Simulation summary

* Ni_ad on free-standing puckered single-layer GeSe: hybrid DFT (HSE06) (remark: the same atoms are lower as another defect; such sites, shapes and spins missed their lab check) net spin moment (charge +2) 0.0 μB, distance from the Ni atom to its nearest neighbour, Ge (charge +2) 2.27 Å, height of the Ni atom above the sheet's outer atomic plane (charge +2) 0.34 Å, Bader charge of the Ni atom (charge +2) 0.18 e, net spin moment (charge +1) 1 μB, distance from the Ni atom to its nearest neighbour, Ge (charge +1) 2.33 Å
* oxygen vacancy complexed with NH in the vicinity of the SiO<sub>2</sub>/InGaZnO<sub>4</sub> interface (both amorphous, model 2), 2.3 Å from interface 1 on the amorphous InGaZnO<sub>4</sub> side: hybrid DFT (HSE06) (remark: one site in one model; the passivant doesn't stay bonded at the defect; the defect moves or rebonds away from this site) net spin moment (charge state +5) 1 μB, largest Hirshfeld spin of one atom, on N (charge state +5) 0.52 μB
* an O vacancy with added N near the interface of Al2O3 on 4H-SiC(0001), 0.8 Å into the amorphous Al2O3 from interface 1, the Si face, (0001), of 4H-SiC against Al2O3: hybrid DFT (HSE06) (remark: one site in one model) net spin moment (charge state -1) 0.00 μB, length of the N atom's shortest bond, to Si (charge state -1) 1.673 Å, intrinsic atomic orbital (IAO) charge of the N atom (charge state -1) -1.13 e
* phosphorus vacancy near the interface of Al<sub>2</sub>O<sub>3</sub> with the In-terminated (001) surface of InP, 4.9 Å into the InP from interface 2, the lower cation-terminated (001) face of InP against Al2O3, at a site bonded to 4 In: hybrid DFT (HSE06) (remark: one site in one model) net spin moment (charge state +1) 0.00 μB, shortest distance across the vacancy, In-In (charge state +1) 3.32 Å
* Si on Ga's site with added H near the interface of Al2SiO5 on GaN(0001), 3.5 Å into the GaN from interface 1, the Ga face, (0001), of GaN against Al2SiO5: hybrid DFT (HSE06) (remark: one site in one model) net spin moment (charge state 0) 0.00 μB
* boron substituting for silicon with added hydrogen close to the interface between SiO<sub>2</sub> and Si(001), 7.8 Å from interface 1 on the Si side: hybrid DFT (HSE06) (remark: one site in one model) net spin moment (charge state -1) 1 μB, largest Hirshfeld spin of one atom, on Si (charge state -1) 0.26 μB
* V_Se with an added F in the near-interface region of amorphous Al<sub>2</sub>O<sub>3</sub> on a WSe<sub>2</sub> monolayer, 1.6 Å from interface 1 in monolayer WSe<sub>2</sub>: HSE06+D3(BJ) (remark: one site in one model) net spin moment (charge state 0) 1 μB, length of the F atom's shortest bond, to W (charge state 0) 2.147 Å, intrinsic atomic orbital (IAO) charge of the F atom (charge state 0) -0.51 e, largest Hirshfeld spin of one atom, on W (charge state 0) 0.77 μB
* near-interface O interstitial in the o-Hf<sub>0.5</sub>Zr<sub>0.5</sub>O<sub>2</sub>(100)/a-Al<sub>2</sub>O<sub>3</sub> stack, within amorphous Al<sub>2</sub>O<sub>3</sub>, 4.1 Å off interface 1, attached to 3 Al in charge state q = 0, to 3 Al in charge state q = -2: hybrid DFT (HSE06) (remark: one site in one model; its depth differs with its charge) net spin moment (charge state -1) 1 μB, length of the O atom's shortest bond, to Al (charge state -1) 1.835 Å, intrinsic atomic orbital (IAO) charge of the O atom (charge state -1) -0.70 e, largest Hirshfeld spin of one atom, on O (charge state -1) 0.47 μB
* interstitial-type O defect near the boundary of non-crystalline HfO<sub>2</sub> on non-crystalline In<sub>2</sub>O<sub>3</sub>, 2.5 Å deep in the a-HfO<sub>2</sub> layer measured from interface 1, with bonds to 2 Hf and 1 O when charged +2, and to 3 Hf when charged -2: hybrid DFT (HSE06) (remark: one site in one model; the defect moves or rebonds away from this site) net spin moment (charge state -1) 1 μB, length of the O atom's shortest bond, to Hf (charge state -1) 1.938 Å, intrinsic atomic orbital (IAO) charge of the O atom (charge state -1) -0.74 e, largest Hirshfeld spin of one atom, on O (charge state -1) 0.61 μB
* interstitial O near the interface of Al2O3 on GaN(0001), 5.1 Å into the amorphous Al2O3 from interface 2, the N face, (000-1), of GaN against Al2O3, bonded to 2 Al + 1 O at charge 0, bonded to 3 Al at charge -2: hybrid DFT (HSE06) (remark: one site in one model; the defect moves or rebonds away from this site; its depth differs with its charge) net spin moment (charge state -1) 1 μB, length of the O atom's shortest bond, to Al (charge state -1) 1.793 Å, intrinsic atomic orbital (IAO) charge of the O atom (charge state -1) -0.60 e, largest Hirshfeld spin of one atom, on O (charge state -1) 0.61 μB
* V_O+N near the SiO<sub>2</sub>/4H-SiC polar-face interfaces, 0.9 Å deep in amorphous SiO<sub>2</sub> measured from interface 1, SiO<sub>2</sub> on the (0001) Si face of 4H-SiC: hybrid DFT (HSE06) (remark: one site in one model; its rebonding leaves an atom further out short of a bond) net spin moment (charge state +2) 1 μB, length of the N atom's shortest bond, to C (charge state +2) 1.429 Å, intrinsic atomic orbital (IAO) charge of the N atom (charge state +2) -0.56 e, largest Hirshfeld spin of one atom, on N (charge state +2) 0.42 μB
* substitutional nitrogen (N_O) with additional hydrogen near the a-HfO<sub>2</sub>/a-InGa<sub>3</sub>Zn<sub>2</sub>O<sub>8</sub> heterointerface, 0.6 Å from interface 1 on the amorphous InGa<sub>3</sub>Zn<sub>2</sub>O<sub>8</sub> side: hybrid DFT (HSE06) (remark: one site in one model; the passivant doesn't stay bonded at the defect) net spin moment (charge state +5) 1 μB, largest Hirshfeld spin of one atom, on N (charge state +5) 0.55 μB
* Si_i point defect near the SiO<sub>2</sub>-on-Si<sub>3</sub>N<sub>4</sub> interface, 2.4 Å from interface 1 inside amorphous Si<sub>3</sub>N<sub>4</sub>, coordinated by 2 N + 1 O + 1 Si in the +2 charge state and by 2 N + 1 Si in the -2 state: hybrid DFT (HSE06) (remark: one site in one model; the defect moves or rebonds away from this site) net spin moment (charge state 0) 0.00 μB, length of the Si atom's shortest bond, to N (charge state 0) 1.741 Å, intrinsic atomic orbital (IAO) charge of the Si atom (charge state 0) 1.02 e
* (V_O + Cl) complex near the SiO<sub>2</sub>/Si<sub>0.75</sub>Ge<sub>0.25</sub>(001) interface with Si<sub>0.75</sub>Ge<sub>0.25</sub> coherently strained to Si, located in Si<sub>0.75</sub>Ge<sub>0.25</sub>, interface 1 at a distance of 0.3 Å: hybrid DFT (HSE06) (remark: one site in one model) net spin moment (charge state +1) 0.00 μB, length of the Cl atom's shortest bond, to Si (charge state +1) 2.215 Å, intrinsic atomic orbital (IAO) charge of the Cl atom (charge state +1) -0.10 e